Simulation summary

When Pt3CuRh (space group I4mm) is calculated with PET-OMat-S (machine-learned potential), the elastic constant C11 is 204.7 GPa, the elastic constant C12 is 250.1 GPa, the elastic constant C13 is 164.6 GPa, the elastic constant C33 is 385.2 GPa and the elastic constant C44 is 90.14 GPa.

We ran SevenNet-0 (machine-learned potential) on Co2Cu7Sn3 (space group P3m1) and found that its elastic constant C11 is 161.9 GPa, its elastic constant C12 is 121.2 GPa, its elastic constant C13 is 103.8 GPa, its elastic constant C33 is 176.9 GPa and its elastic constant C44 is 6.29 GPa.

When MoRu (space group Pm-3m) is calculated with HISS (remark: doubtful: the cell is unstable against strain in DFT), the elastic constant C11 is 217.0 GPa, the elastic constant C12 is 316.9 GPa and the elastic constant C44 is 113.1 GPa.

When Ti2Sc4N (space group I4/mmm) is calculated with PET-OMat-S (machine-learned potential), the elastic constant C11 is 123.0 GPa, the elastic constant C12 is 66.47 GPa, the elastic constant C13 is 27.22 GPa, the elastic constant C33 is 130.6 GPa and the elastic constant C44 is -50.26 GPa.

We ran MACE-MPA-0 (machine-learned potential) on LaAlO (space group P4/nmm) and found that its elastic constant C11 is 92.21 GPa, its elastic constant C12 is 30.21 GPa, its elastic constant C13 is 32.34 GPa, its elastic constant C33 is 116.6 GPa and its elastic constant C44 is -2.37 GPa.

We ran MACE-MPA-0 (machine-learned potential) on In3BP3As (space group P3m1) and found that its elastic constant C11 is 19.09 GPa, its elastic constant C12 is 128.5 GPa, its elastic constant C13 is 46.25 GPa, its elastic constant C33 is 138.0 GPa and its elastic constant C44 is 13.49 GPa.

When InBN2 (space group P3m1) is calculated with PET-MAD-S 1.6 (machine-learned potential) (remark: doubtful: the cell is unstable against strain in DFT), the elastic constant C11 is 1.40 GPa, the elastic constant C12 is 377.6 GPa, the elastic constant C13 is 116.1 GPa, the elastic constant C33 is 570.5 GPa and the elastic constant C44 is 42.75 GPa.

We ran PET-OMat-S (machine-learned potential) on BiNiAuAg (space group P3m1) and found that its elastic constant C11 is 68.99 GPa, its elastic constant C12 is 69.09 GPa, its elastic constant C13 is 80.49 GPa, its elastic constant C33 is 121.6 GPa and its elastic constant C44 is -12.50 GPa.

When SbTeO (space group I4/mmm) is calculated with MACE-MPA-0 (machine-learned potential) (remark: doubtful: it relaxed to a cell whose proportions differ from the given one's by over 8%), the elastic constant C11 is 64.13 GPa, the elastic constant C12 is 65.78 GPa, the elastic constant C13 is 57.80 GPa, the elastic constant C33 is 86.82 GPa and the elastic constant C44 is 0.80 GPa.

When Zn2CoSn (space group P63/mmc) is calculated with SevenNet-l3i5 (machine-learned potential), the elastic constant C11 is 112.5 GPa, the elastic constant C12 is 140.6 GPa, the elastic constant C13 is 79.07 GPa, the elastic constant C33 is 173.7 GPa and the elastic constant C44 is 11.66 GPa.

When CdPd6 (space group R-3) is calculated with GGA-PBEsol (remark: doubtful: the cell is unstable against strain in DFT), the elastic constant C11 is 280.0 GPa, the elastic constant C12 is 154.0 GPa, the elastic constant C13 is 103.2 GPa, the elastic constant C33 is 308.7 GPa and the elastic constant C44 is 17.65 GPa.

We ran PET-OMat-S (machine-learned potential) on Cu3Si (tricopper silicide) (space group Fm-3m) and found that its elastic constant C11 is 128.0 GPa, its elastic constant C12 is 143.2 GPa and its elastic constant C44 is 78.91 GPa.

We ran PET-OMAD-S (machine-learned potential) on CdCu2Pd4Y (space group R-3m) and found that its elastic constant C11 is 186.8 GPa, its elastic constant C12 is 119.0 GPa, its elastic constant C13 is 99.09 GPa, its elastic constant C33 is 186.8 GPa and its elastic constant C44 is 12.54 GPa.

When Al4CdP4Se (space group R3m) is calculated with PET-OMat-S (machine-learned potential), the elastic constant C11 is 124.9 GPa, the elastic constant C12 is 51.14 GPa, the elastic constant C13 is 41.31 GPa, the elastic constant C33 is 143.3 GPa and the elastic constant C44 is -10.68 GPa.

We ran PET-MAD-S 1.6 (machine-learned potential) on SnZnSe (space group P3m1) and found that its elastic constant C11 is 88.13 GPa, its elastic constant C12 is 33.52 GPa, its elastic constant C13 is 37.54 GPa, its elastic constant C33 is 71.16 GPa and its elastic constant C44 is 4.97 GPa.

When PtNi2CuTi4 (space group P4mm) (on the lattice of PtNi2CuAl4) is calculated with MACE-MPA-0 (machine-learned potential), the elastic constant C11 is 217.0 GPa, the elastic constant C12 is 256.9 GPa, the elastic constant C13 is 258.2 GPa, the elastic constant C33 is 261.1 GPa and the elastic constant C44 is 89.81 GPa.